DFT results

TPSS predicts that the Pb(Sn) defect (next to 6 Nb and 6 Sn) in TiNbCSn (P6̄m2) (1 in 8) has a DOS near E_F (about ±0.4 eV) of 0.539 states/eV per atom.
HSE12s predicts that Mg₂InCuAl₃Ge₂ (Amm2) has a DOS near E_F (about ±0.4 eV) of 0.283 states/eV per atom and a mixing energy relative to Mg₃CuAl₃Ge₂ and In₃CuAl₃Ge₂ in the P6̄2m structure of 16.62 meV/atom.
PBEsol gives Sc₆SnPbS (P3m1) a DOS near E_F (about ±0.4 eV) of 1.100 states/eV per atom and a mixing energy relative to Sc₆Sn₂S and Sc₆Pb₂S in the P3̄m1 structure of 0.673 meV/atom.
MS1 gives the Si(Ga) defect in Hf₆CuGa₂ (P6̄2m) (1 in 6) a DOS near E_F (about ±0.4 eV) of 0.928 states/eV per atom.
TM predicts that the neutral V(Cu) defect in Ca₂Pt₃Cu (R3̄m) (24-atom cell) has a DOS near E_F (about ±0.4 eV) of 0.508 states/eV per atom.
r2SCAN gives the neutral V(Co) defect in TiCo₄Pt (F4̄3m) (24-atom cell) (remark: doubtful) a DOS near E_F (about ±0.4 eV) of 0.962 states/eV per atom, a degree of spin polarisation around E_F of -51.92 %, a total spin moment per cell of 23.83 μ_B and a largest atomic spin magnetic moment of 1.899 μ_B.
r2SCAN gives the neutral V(Ta) defect (6-fold site) in Ta₂WCN₂ (P1) (36-atom cell) a DOS near E_F (about ±0.4 eV) of 0.192 states/eV per atom.
r2SCAN+SOC gives a neutral Y-on-In antisite (next to 6 Rh) in Y2Rh3PdIn2 (P3m1) (32-atom cell) a DOS near E_F (about ±0.4 eV) of 0.583 states/eV per atom.
r2SCAN predicts that a substitutional vanadium impurity at the gold site in A15 Ta₃Au (25% V) has a DOS near E_F (about ±0.4 eV) of 0.737 states/eV per atom.
BLYP predicts that Ge3Si3C2 (Pmm2) has a DOS near E_F (about ±0.4 eV) of 0.052 states/eV per atom.
r2SCAN predicts that LaPdAuSn₂ (P4/nmm) has a DOS near E_F (about ±0.4 eV) of 0.401 states/eV per atom.
r2SCAN predicts that the Pt(Pd) defect in Sr₂PdSn₃ (Fmmm) (1 in 4) has a DOS near E_F (about ±0.4 eV) of 0.413 states/eV per atom.
BEEF-vdW gives Ta4IrC2 (Cmcm) a DOS near E_F (about ±0.4 eV) of 0.492 states/eV per atom.
HSE06 gives the neutral Rh(Ta) defect (next to 2 Rh and 12 Ta) in Ta₅Rh (Cmmm) (36-atom cell) a DOS near E_F (about ±0.4 eV) of 0.596 states/eV per atom.
HSE06 predicts that the As(Al) defect in nickel aluminate (I4₁/amd) (1 in 8) has a DOS near E_F (about ±0.4 eV) of 0.000 states/eV per atom, a total spin moment per cell of 8 μ_B and a largest atomic spin magnetic moment of 1.726 μ_B.
r2SCAN+rVV10 predicts that the Ru(Fe) defect in MnFe₂Ni₂ (R3̄m) (1 in 14) has a DOS near E_F (about ±0.4 eV) of 0.743 states/eV per atom, a degree of spin polarisation around E_F of -55.61 % and a largest atomic spin magnetic moment of 3.691 μ_B.
PBEsol gives the neutral V(Ni) defect (site 2 of 5) in Co₃Ni₅ (Pmm2) (32-atom cell) a DOS near E_F (about ±0.4 eV) of 1.199 states/eV per atom, a degree of spin polarisation around E_F of -64.28 %, a total spin moment per cell of 32.1 μ_B and a largest atomic spin magnetic moment of 1.711 μ_B.
r2SCAN gives VPd₄Cu₃ (Pmma) (remark: doubtful: a missing or small moment may come from starting with too little spin, or none) a DOS near E_F (about ±0.4 eV) of 0.731 states/eV per atom.
HSE06 predicts that the Mn(Cr) defect in CrRh₇ (Fm3̄m) (1 in 4) has a DOS near E_F (about ±0.4 eV) of 0.748 states/eV per atom, a degree of spin polarisation around E_F of 12.41 % and a largest atomic spin magnetic moment of 4.373 μ_B.
HSE12s gives Hf2Pd3Ag (P4mm) a DOS near E_F (about ±0.4 eV) of 0.318 states/eV per atom.
r2SCAN gives As substituting for Cu in LaCuO3 (R-3c) (25% As) a DOS near E_F (about ±0.4 eV) of 0.244 states/eV per atom.
r2SCAN+SOC predicts that the neutral P(Cu) defect (site 2 of 2) in Y₂Cu₂P₃ (P1̄) (28-atom cell) (remark: doubtful: the average over energy may be far from the value at the Fermi level itself, and can even change the other way) has a DOS near E_F (about ±0.4 eV) of 0.198 states/eV per atom.
PBEsol gives the Ir(Pt) defect (next to 8 Pt and 4 Zn) in Pt₅Pd₂Zn (I4/mmm) (1 in 25) a DOS near E_F (about ±0.4 eV) of 0.945 states/eV per atom.
r2SCAN+SOC gives S substituting for P (next to 3 Ta and 3 W) in TaW2MoP4 (P-6m2) (1 in 16) a DOS near E_F (about ±0.4 eV) of 0.397 states/eV per atom.